First-principles data

| formula | symmetry | functional | remark | energy of mixing from NbW3Ni4Ge4 and NbW3Co4Ge4 in the Pm structure [meV/atom] |
|---|---|---|---|---|
| monoclinic NbW$_{3}$Co$_{2}$Ni$_{2}$Ge$_{4}$ | #6 | DFT (LDA) | doubtful: it includes the strain energy of another functional's geometry | 9.019 |
| NbW3Co3NiGe4 | Pm | DFT (LDA) | doubtful: it includes the strain energy of another functional's geometry | 4.727 |